Simulation summary

optB88-vdW//rev-vdW-DF2 run on reaction OH* → H* + O* on Mo/Si-terminated tetragonal MoSi2(110) (remark: not checked against measurements) finished: ΔE_rxn (species adsorbed separately) = -0.42 eV
DD-PBE0 on HSE06 geometries run on beta-silicon nitride [P63/m], Si-site C, charge -3, spin 1/2, about C1 symmetry, nucleus: C with 2 N at 1.45 Å and 1 Si at 1.94 Å, part of the defect and with the most spin (remark: this charge is never the stable one) finished: ¹³C Fermi contact term a = 200 MHz, b(¹³C) (where A∥ = a + 2b) = 75.7 MHz, Voronoi spin population of the atom = 0.694 electrons
r2SCAN meta-GGA run on an extra Na atom in amorphous MgAl2O4, charge +1, Fermi level at mid-gap, mean over cells' lowest sites (remark: not checked against measurements; a learned potential made the glass) finished: solution energy relative to bulk Na = -1.56 eV, solution energy relative to an isolated Na atom = -2.63 eV
HSE06//r2SCAN+rVV10 run on 1L-MoS2 after S → Cl exchange of 1.4 S per nm², removal of one surface atom as SCl2(g), 1.40 nm² slab cell (remark: not checked against measurements; an upper bound) finished: ΔE_rem (minimum over sites found, any ligands supplied by the surface) = 6.76 eV
transition-state theory on ωB97M-V//r2SCAN+rVV10 run on OH-terminated amorphous Al2O3 (7.2 OH nm⁻²), reaction O-H* + Mo(NtBu)2(NMe2)2 → O-Mo(NtBu)2(NMe2)* + HNMe2 (Mo(NtBu)2(NMe2)2 = bis(tert-butylimido)bis(dimethylamido)molybdenum) at a full inhibitor layer of ethanol (bound by EtOH + OH* → C2H5O* + H2O; 5.4 per nm²), less one molecule per cell,, 10 Pa gas pressure, 1.11 nm² cell (remark: not checked against measurements; crowded by its periodic images; from a constrained structure, not a true saddle; one patch of a glass that a learned potential made; the slab has a lower form; the top may be a constrained point on the way into the layer; with estimated vibrations) finished: log10 of the first-order rate constant for reaction of the adsorbed species, in s⁻¹, at 250 °C = -13.9
ωB97M-V//ωB97X-D3(BJ) run on gaseous Ni(acac)2⁺, cation of: bis(acetylacetonato)nickel (remark: a ground state's spin is unsure; spin-contaminated) finished: ground-state multiplicity = 2
optB88-vdW//rev-vdW-DF2 run on Rh(111): Rh(C2H4)(acac)* -> Rh(C2H4)* + acac*, acac: acetylacetonate (remark: the same calculation in rev-vdW-DF2 missed its lab check) finished: activation energy from the adsorbed reactant = 0.28 eV
r2SCAN with HSE06 band edges run on orthorhombic tantalum(V) nitride, N-site P, occupying 8f with 4 Ta neighbours at an average 2.12 Å (remark: a further charge may be stable; a charge may not be stable) finished: lowest stable charge state = 0.00 e